Formula  Symmetry  System  Method  Magnetic moment of Si in the lowest-energy state [μB]  Relaxation volume Ω_rel of the lowest-energy state [Å^3]  d_min(Si-Al) in the lowest-energy configuration [Å]
Al  #225  Si diffusing by the vacancy mechanism, on Al's site, paired with a vacancy of Al  r2SCAN meta-GGA  0  -6.7  2.77